formula, space group, functional, minimum distance from S to its nearest neighbors [Å], distance from sulfur to the furthest atom in its first coordination sphere [Å]
Tl2BiSbS4, "C2/m, no. 12", DFT-PBEsol, 2.760, 3.126